We ran r²SCAN on rhombohedral GaAlP2 (space group #160) (on the lattice of GaAlAs2) and found that its effective mass of electrons is 0.13 mₑ.
We ran LDA on trigonal Cu2GaAlO4 (space group #164) and found that its effective mass of electrons is 0.53 mₑ.
When Ba3HfTi2O9 (space group Pmm2) (+1.2% biaxial strain in the (100) plane) is calculated with r²SCAN, the effective mass of electrons is 0.91 mₑ.
We ran PBE on tetragonal Ga4AlP5 (space group #82) (remark: doubtful) and found that its effective mass of electrons is 0.37 mₑ.
We ran BLYP on tetragonal PbSrZr2O6 (space group #123) (on the lattice of BaSrZr2O6) (remark: doubtful) and found that its effective mass of electrons is 0.89 mₑ.
We ran PBE on tetragonal Hf2ZrTiO8 (space group #111) (remark: doubtful) and found that its effective mass of electrons is 2.03 mₑ.
We ran PBE on Ga5P2As3 (space group I-4m2) (-1.6% biaxial strain in the (001) plane) and found that its effective mass of electrons is 0.04 mₑ.
We ran PBE on trigonal MgCd2ZnO4 (space group #156) (remark: doubtful: the gap is so narrow that the bands may be inverted) and found that its effective mass of electrons is 0.10 mₑ.
When tetragonal NaLaHf2O6 (space group #121) (+2% biaxial strain in the (110) plane, other dimensions held) is calculated with PBE, the effective mass of electrons is 1.65 mₑ.
We ran mBJ on Rb2CaH4 (space group I4/mmm) (-3% biaxial strain in the (110) plane, other dimensions held) (remark: doubtful) and found that its effective mass of electrons is 1.01 mₑ.
When HfTi3O8 (space group Cm) (-1.5% biaxial strain in the (100) plane, other dimensions held) is calculated with GFN1-xTB (tight binding) (remark: doubtful), the effective mass of electrons is 2.73 mₑ.
We ran PBE on orthorhombic ZrGeO4 (space group #65) and found that its effective mass of electrons is 0.38 mₑ.
When fluorite CdF2 (space group #225) is calculated with revPBE, the effective mass of electrons is 0.39 mₑ. In experiments on it, the electron mass is 0.4 m_e.
We ran TPSS on tetragonal BaTiO3 (+1% uniaxial strain along [001]) (remark: doubtful) and found that its effective mass of electrons is 0.67 mₑ. In experiments on BaTiO3 (P4mm), the electron mass is 6.5 m_e (n-type).
We ran LDA on cubic GeSiO4 (space group #216) (on the lattice of SnSiO4) and found that its effective mass of electrons is 0.35 mₑ.
We ran r²SCAN on hexagonal Sc2InAlO6 (space group #187) (on the lattice of Sc2YAlO6) and found that its effective mass of electrons is 0.56 mₑ.
When trigonal Pb3S2Se (space group #157) is calculated with r²SCAN, the effective mass of electrons is 0.29 mₑ.
When anhydrite (CaSO4) (space group Cmcm) is calculated with PBEsol, the effective mass of electrons is 0.52 mₑ.
When cubic ZnMgFeH6 (space group #216) is calculated with WC, the effective mass of electrons is 0.86 mₑ.
When rhombohedral Al4GaN5 (space group #166) is calculated with LDA, the effective mass of electrons is 0.45 mₑ.
When Mg2GeSiO6 (space group R3) is calculated with mBJ, the effective mass of electrons is 0.49 mₑ.
When cubic Ba3SrTe4 (space group #221) (+2% uniaxial strain along [110]) is calculated with PBE, the effective mass of electrons is 0.36 mₑ.
When tetragonal Ba2ZrTiO6 (space group #123) (at 2.5 GPa) is calculated with PBE (remark: doubtful), the effective mass of electrons is 0.71 mₑ.
We ran r²SCAN on a sheet of BaSb2Te4 and found that its effective mass of electrons is 0.13 mₑ.